First-principles data

Q: What does HSE06, with a core hole and no reference give for Na4Au3Al (space group I4/mcm) (element: Al)?
A: The average Al 2p3/2 core-electron binding energy (CEBE) computed with a core hole in HSE06 is 72.98 eV.